Relaxed structures from a DFT study of monolayer GaSe-type AlSe on a polar monolayer of CuInP2Se6; √3×√3 on 1×1 cells, rotated by 30°, the polar layer strained to fit

They can include metastable forms, forms that only their symmetry keeps from distorting, and reference structures, such as a clean host or a free molecule. Many lattices were held, and may come from another functional.

A free-standing sheet (2 Al and 2 Se atoms), relaxed in r2SCAN+rVV10 with the lattice free:
4
Lattice="3.24 -1.8706 0 3.24 1.8706 0 0 0 19" pbc="T T F"
Se 0 0 7.065
Al 2.16 0 8.211
Al 2.16 0 10.789
Se 0 0 11.935

A free-standing sheet (1 Cu, 1 In, 2 P and 6 Se atoms), relaxed in r2SCAN+rVV10:
10
Lattice="5.6118 -3.24 0 5.6118 3.24 0 0 0 18" pbc="T T F"
Se 5.508 -1.138 7.254
Se 1.872 -0.961 7.254
Se 3.844 2.099 7.254
P 0 0 7.83
In 7.482 0 8.74
P 0 0 10.076
Cu 3.741 0 10.302
Se 7.373 -2.055 10.743
Se 9.317 0.933 10.743
Se 5.757 1.122 10.743

A free-standing sheet (2 Al and 2 Se atoms), relaxed in rev-vdW-DF2 with the lattice free:
4
Lattice="3.2521 -1.8776 0 3.2521 1.8776 0 0 0 19" pbc="T T F"
Se 0 0 7.04
Al 2.168 0 8.211
Al 2.168 0 10.789
Se 0 0 11.96

A free-standing sheet (1 Cu, 1 In, 2 P and 6 Se atoms), relaxed in rev-vdW-DF2:
10
Lattice="5.6327 -3.2521 0 5.6327 3.2521 0 0 0 18" pbc="T T F"
Se 5.477 -1.124 7.24
Se 1.921 -0.929 7.24
Se 3.868 2.053 7.24
P 0 0 7.815
In 7.51 0 8.703
P 0 0 10.083
Cu 3.755 0 10.329
Se 7.406 -2.034 10.756
Se 9.324 0.926 10.756
Se 5.802 1.108 10.756

A free-standing sheet (6 Al, 1 Cu, 1 In, 2 P and 12 Se atoms), loosely relaxed in rev-vdW-DF2:
22
Lattice="5.6327 -3.2521 0 5.6327 3.2521 0 0 0 26" pbc="T T F"
Se 5.748 -1.205 6.874
Se 9.435 -0.924 6.874
Se 7.348 2.128 6.874
P 7.51 0 7.445
In 3.755 0 8.33
P 7.51 0 9.716
Cu 0 0 9.995
Se 3.646 -2.026 10.393
Se 5.564 0.918 10.393
Se 2.055 1.108 10.393
Se 3.758 -2.17 14.195
Se 1.874 1.082 14.195
Se 5.633 1.088 14.195
Al 0 0 15.374
Al 3.755 0 15.365
Al 7.51 0 15.365
Al 0 0 17.95
Al 3.755 0 17.944
Al 7.51 0 17.945
Se 3.754 -2.167 19.117
Se 1.879 1.085 19.117
Se 5.632 1.082 19.117

A free-standing sheet (6 Al, 1 Cu, 1 In, 2 P and 12 Se atoms), loosely relaxed in rev-vdW-DF2:
22
Lattice="5.6327 -3.2521 0 5.6327 3.2521 0 0 0 26" pbc="T T F"
Se 5.749 -1.203 7.16
Se 9.433 -0.924 7.16
Se 7.349 2.127 7.16
P 7.51 0 7.735
In 3.755 0 8.614
P 7.51 0 10.01
Cu 0 0 10.259
Se 3.655 -2.028 10.675
Se 5.561 0.927 10.675
Se 2.049 1.1 10.675
Se 1.873 -1.081 13.909
Se 5.632 -1.09 13.909
Se 3.76 2.171 13.909
Al 3.753 -2.167 15.083
Al 1.88 1.085 15.083
Al 5.633 1.082 15.083
Al 3.753 -2.167 17.662
Al 1.88 1.086 17.662
Al 5.633 1.081 17.662
Se 1.876 -1.083 18.833
Se 5.632 -1.086 18.833
Se 3.757 2.169 18.833

A free-standing sheet (6 Al, 1 Cu, 1 In, 2 P and 12 Se atoms), loosely relaxed in rev-vdW-DF2:
22
Lattice="5.6327 -3.2521 0 5.6327 3.2521 0 0 0 26" pbc="T T F"
Se 5.75 -1.208 7.137
Se 9.436 -0.92 7.137
Se 7.344 2.128 7.137
P 7.51 0 7.707
In 3.755 0 8.587
P 7.51 0 9.978
Cu 0 0 10.301
Se 3.641 -2.019 10.654
Se 5.56 0.911 10.654
Se 2.064 1.108 10.654
Se 0 0 13.905
Se 3.755 0 13.937
Se 7.51 0 13.93
Al 5.634 -1.091 15.096
Al 9.393 -1.079 15.096
Al 7.504 2.17 15.096
Al 5.635 -1.092 17.675
Al 9.394 -1.078 17.675
Al 7.502 2.17 17.675
Se 3.755 0 18.836
Se 7.51 0 18.842
Se 0 0 18.859

A free-standing sheet (6 Al, 1 Cu, 1 In, 2 P and 12 Se atoms), loosely relaxed in rev-vdW-DF2:
22
Lattice="5.6327 -3.2521 0 5.6327 3.2521 0 0 0 26" pbc="T T F"
Se 5.75 -1.207 7.129
Se 9.436 -0.921 7.129
Se 7.345 2.128 7.129
P 7.51 0 7.7
In 3.755 0 8.579
P 7.51 0 9.97
Cu 0 0 10.292
Se 3.642 -2.019 10.645
Se 5.561 0.912 10.645
Se 2.063 1.108 10.645
Se 0 0 13.912
Se 3.755 0 13.942
Se 7.51 0 13.938
Al 7.504 -2.171 15.103
Al 5.633 1.091 15.103
Al 9.393 1.08 15.103
Al 7.503 -2.171 17.682
Al 5.634 1.092 17.682
Al 9.394 1.079 17.682
Se 3.755 0 18.844
Se 7.51 0 18.847
Se 0 0 18.866

A free-standing sheet (6 Al, 1 Cu, 1 In, 2 P and 12 Se atoms), loosely relaxed in rev-vdW-DF2:
22
Lattice="5.6327 -3.2521 0 5.6327 3.2521 0 0 0 26" pbc="T T F"
Se 5.748 -1.205 6.873
Se 9.435 -0.924 6.873
Se 7.348 2.128 6.873
P 7.51 0 7.444
In 3.755 0 8.329
P 7.51 0 9.715
Cu 0 0 9.995
Se 3.646 -2.026 10.391
Se 5.564 0.918 10.391
Se 2.056 1.108 10.391
Se 7.508 -2.168 14.196
Se 5.633 1.086 14.196
Se 9.389 1.083 14.196
Al 1.878 -1.084 15.369
Al 5.632 -1.083 15.369
Al 3.755 2.167 15.369
Al 1.879 -1.084 17.947
Al 5.632 -1.083 17.947
Al 3.755 2.167 17.947
Se 3.756 -2.169 19.118
Se 1.877 1.084 19.118
Se 5.633 1.085 19.118

A free-standing sheet (6 Al, 1 Cu, 1 In, 2 P and 12 Se atoms), relaxed in r2SCAN+rVV10:
22
Lattice="5.6118 -3.24 0 5.6118 3.24 0 0 0 26" pbc="T T F"
Se 5.718 -1.147 7.149
Se 9.357 -0.954 7.149
Se 7.371 2.101 7.149
P 7.482 0 7.725
In 3.741 0 8.623
P 7.482 0 9.976
Cu 0 0 10.234
Se 3.633 -2.048 10.637
Se 5.569 0.93 10.637
Se 2.022 1.117 10.637
Se 1.864 -1.075 13.963
Se 5.611 -1.088 13.963
Se 3.748 2.163 13.963
Al 0 0 15.121
Al 3.741 0 15.105
Al 7.482 0 15.103
Al 0 0 17.694
Al 3.741 0 17.683
Al 7.482 0 17.682
Se 1.873 -1.082 18.832
Se 5.612 -1.077 18.832
Se 3.738 2.159 18.832

A free-standing sheet (6 Al, 1 Cu, 1 In, 2 P and 12 Se atoms), loosely relaxed in rev-vdW-DF2:
22
Lattice="5.6327 -3.2521 0 5.6327 3.2521 0 0 0 26" pbc="T T F"
Se 3.923 -2.144 7.175
Se 1.814 0.926 7.175
Se 5.528 1.218 7.175
Cu 7.51 0 7.605
P 3.755 0 7.845
In 0 0 9.228
P 3.755 0 10.12
Se 9.226 -1.118 10.693
Se 5.685 -0.927 10.693
Se 7.621 2.044 10.693
Se 7.504 -2.163 13.897
Se 5.64 1.086 13.897
Se 9.386 1.076 13.897
Al 0 0 15.071
Al 3.755 0 15.058
Al 7.51 0 15.079
Al 3.755 0 17.641
Al 0 0 17.65
Al 7.51 0 17.654
Se 3.756 -2.165 18.819
Se 1.88 1.081 18.819
Se 5.629 1.083 18.819

A free-standing sheet (6 Al, 1 Cu, 1 In, 2 P and 12 Se atoms), loosely relaxed in rev-vdW-DF2:
22
Lattice="5.6327 -3.2521 0 5.6327 3.2521 0 0 0 26" pbc="T T F"
Se 3.923 -2.144 6.849
Se 1.814 0.927 6.849
Se 5.528 1.218 6.849
Cu 7.51 0 7.279
P 3.755 0 7.523
In 0 0 8.9
P 3.755 0 9.795
Se 9.235 -1.124 10.372
Se 5.675 -0.932 10.372
Se 7.621 2.056 10.372
Se 5.633 -1.084 14.216
Se 9.387 -1.084 14.216
Se 7.51 2.167 14.216
Al 3.755 -2.168 15.389
Al 1.878 1.084 15.389
Al 5.633 1.084 15.389
Al 3.756 -2.168 17.967
Al 1.877 1.084 17.967
Al 5.632 1.084 17.967
Se 1.878 -1.084 19.138
Se 5.633 -1.084 19.138
Se 3.755 2.168 19.138

A free-standing sheet (6 Al, 1 Cu, 1 In, 2 P and 12 Se atoms), loosely relaxed in rev-vdW-DF2:
22
Lattice="5.6327 -3.2521 0 5.6327 3.2521 0 0 0 26" pbc="T T F"
Se 3.924 -2.145 7.136
Se 1.813 0.926 7.136
Se 5.528 1.219 7.136
Cu 7.51 0 7.564
P 3.755 0 7.806
In 0 0 9.191
P 3.755 0 10.078
Se 9.226 -1.121 10.654
Se 5.682 -0.925 10.654
Se 7.623 2.046 10.654
Se 0 0 13.915
Se 7.51 0 13.933
Se 3.755 0 13.953
Al 5.636 -1.093 15.106
Al 9.394 -1.077 15.106
Al 7.501 2.17 15.106
Al 5.637 -1.087 17.685
Al 9.389 -1.079 17.685
Al 7.506 2.166 17.685
Se 3.755 0 18.846
Se 0 0 18.862
Se 7.51 0 18.859

A free-standing sheet (6 Al, 1 Cu, 1 In, 2 P and 12 Se atoms), loosely relaxed in rev-vdW-DF2:
22
Lattice="5.6327 -3.2521 0 5.6327 3.2521 0 0 0 26" pbc="T T F"
Se 3.923 -2.144 6.849
Se 1.814 0.927 6.849
Se 5.528 1.218 6.849
Cu 7.51 0 7.279
P 3.755 0 7.523
In 0 0 8.9
P 3.755 0 9.795
Se 9.235 -1.124 10.373
Se 5.675 -0.932 10.373
Se 7.621 2.056 10.373
Se 5.635 -1.083 14.216
Se 9.386 -1.082 14.216
Se 7.51 2.166 14.216
Al 0 0 15.387
Al 3.755 0 15.386
Al 7.51 0 15.392
Al 0 0 17.966
Al 3.755 0 17.966
Al 7.51 0 17.969
Se 1.878 -1.083 19.138
Se 5.632 -1.084 19.138
Se 3.756 2.167 19.138

A free-standing sheet (6 Al, 1 Cu, 1 In, 2 P and 12 Se atoms), loosely relaxed in rev-vdW-DF2:
22
Lattice="5.6327 -3.2521 0 5.6327 3.2521 0 0 0 26" pbc="T T F"
Se 3.925 -2.145 7.145
Se 1.813 0.926 7.145
Se 5.528 1.219 7.145
Cu 7.51 0 7.572
P 3.755 0 7.814
In 0 0 9.2
P 3.755 0 10.086
Se 9.226 -1.121 10.664
Se 5.681 -0.926 10.664
Se 7.623 2.047 10.664
Se 0 0 13.907
Se 3.755 0 13.945
Se 7.51 0 13.927
Al 7.501 -2.17 15.098
Al 5.635 1.093 15.098
Al 9.395 1.077 15.098
Al 7.506 -2.166 17.677
Al 5.636 1.087 17.677
Al 9.388 1.079 17.677
Se 3.755 0 18.84
Se 0 0 18.854
Se 7.51 0 18.851

A free-standing sheet (6 Al, 1 Cu, 1 In, 2 P and 12 Se atoms), relaxed in r2SCAN+rVV10:
22
Lattice="5.6118 -3.24 0 5.6118 3.24 0 0 0 26" pbc="T T F"
Se 3.886 -2.118 7.141
Se 1.834 0.934 7.141
Se 5.503 1.185 7.141
Cu 7.482 0 7.59
P 3.741 0 7.805
In 0 0 9.144
P 3.741 0 10.055
Se 9.239 -1.134 10.626
Se 5.622 -0.954 10.626
Se 7.586 2.088 10.626
Se 7.481 -2.158 13.971
Se 5.614 1.081 13.971
Se 9.352 1.078 13.971
Al 1.871 -1.08 15.117
Al 5.611 -1.079 15.117
Al 3.741 2.159 15.117
Al 1.871 -1.079 17.694
Al 5.61 -1.08 17.694
Al 3.742 2.159 17.694
Se 7.482 -2.159 18.84
Se 5.613 1.08 18.84
Se 9.353 1.079 18.84

A free-standing sheet (6 Al, 1 Cu, 1 In, 2 P and 12 Se atoms), relaxed in rev-vdW-DF2:
22
Lattice="5.6327 -3.2521 0 5.6327 3.2521 0 0 0 26" pbc="T T F"
Se 5.749 -1.204 7.163
Se 9.433 -0.923 7.163
Se 7.348 2.127 7.163
P 7.51 0 7.738
In 3.755 0 8.615
P 7.51 0 10.011
Cu 0 0 10.268
Se 3.654 -2.028 10.679
Se 5.562 0.926 10.679
Se 2.05 1.101 10.679
Se 1.87 -1.079 13.907
Se 5.632 -1.094 13.907
Se 3.764 2.172 13.907
Al 0 0 15.094
Al 3.755 0 15.074
Al 7.51 0 15.071
Al 0 0 17.668
Al 3.755 0 17.655
Al 7.51 0 17.653
Se 5.633 -1.08 18.83
Se 9.384 -1.086 18.83
Se 7.514 2.166 18.83

A free-standing sheet (6 Al, 1 Cu, 1 In, 2 P and 12 Se atoms), relaxed in rev-vdW-DF2:
22
Lattice="5.6327 -3.2521 0 5.6327 3.2521 0 0 0 26" pbc="T T F"
Se 3.924 -2.144 7.155
Se 1.814 0.926 7.155
Se 5.528 1.218 7.155
Cu 7.51 0 7.586
P 3.755 0 7.826
In 0 0 9.209
P 3.755 0 10.099
Se 9.222 -1.118 10.67
Se 5.686 -0.923 10.67
Se 7.623 2.042 10.67
Se 7.507 -2.167 13.915
Se 5.635 1.086 13.915
Se 9.388 1.081 13.915
Al 1.879 -1.084 15.087
Al 5.632 -1.083 15.087
Al 3.754 2.167 15.087
Al 1.879 -1.083 17.666
Al 5.631 -1.084 17.666
Al 3.756 2.166 17.666
Se 7.51 -2.167 18.837
Se 5.634 1.084 18.837
Se 9.388 1.083 18.837

A free-standing sheet (2 Al and 2 Se atoms), relaxed in optB86b-vdW with the lattice free:
4
Lattice="3.2475 -1.8749 0 3.2475 1.8749 0 0 0 19" pbc="T T F"
Se 0 0 7.037
Al 2.165 0 8.211
Al 2.165 0 10.789
Se 0 0 11.963

A free-standing sheet (1 Cu, 1 In, 2 P and 6 Se atoms), relaxed in optB86b-vdW:
10
Lattice="5.6248 -3.2475 0 5.6248 3.2475 0 0 0 18" pbc="T T F"
Se 5.467 -1.119 7.244
Se 1.922 -0.928 7.244
Se 3.86 2.047 7.244
P 0 0 7.815
In 7.5 0 8.708
P 0 0 10.081
Cu 3.75 0 10.297
Se 7.398 -2.032 10.753
Se 9.31 0.928 10.753
Se 5.791 1.104 10.753

A free-standing sheet (6 Al, 1 Cu, 1 In, 2 P and 12 Se atoms), relaxed in optB86b-vdW:
22
Lattice="5.6248 -3.2475 0 5.6248 3.2475 0 0 0 26" pbc="T T F"
Se 5.739 -1.205 7.162
Se 9.424 -0.922 7.162
Se 7.336 2.127 7.162
P 7.5 0 7.734
In 3.75 0 8.616
P 7.5 0 10.006
Cu 0 0 10.236
Se 3.652 -2.025 10.672
Se 5.553 0.928 10.672
Se 2.045 1.098 10.672
Se 1.867 -1.077 13.902
Se 5.624 -1.092 13.902
Se 3.758 2.169 13.902
Al 0 0 15.091
Al 3.75 0 15.071
Al 7.5 0 15.069
Al 0 0 17.665
Al 3.75 0 17.652
Al 7.5 0 17.65
Se 1.878 -1.085 18.83
Se 5.625 -1.078 18.83
Se 3.746 2.163 18.83

A free-standing sheet (6 Al, 1 Cu, 1 In, 2 P and 12 Se atoms), relaxed in optB86b-vdW:
22
Lattice="5.6248 -3.2475 0 5.6248 3.2475 0 0 0 26" pbc="T T F"
Se 3.916 -2.143 7.154
Se 1.811 0.928 7.154
Se 5.523 1.215 7.154
Cu 7.5 0 7.615
P 3.75 0 7.824
In 0 0 9.2
P 3.75 0 10.095
Se 9.209 -1.114 10.663
Se 5.681 -0.923 10.663
Se 7.61 2.037 10.663
Se 7.497 -2.164 13.91
Se 5.627 1.084 13.91
Se 9.375 1.079 13.91
Al 1.877 -1.083 15.085
Al 5.624 -1.081 15.085
Al 3.749 2.164 15.085
Al 1.876 -1.081 17.663
Al 5.623 -1.082 17.663
Al 3.75 2.163 17.663
Se 7.499 -2.164 18.838
Se 5.626 1.083 18.838
Se 9.374 1.082 18.838
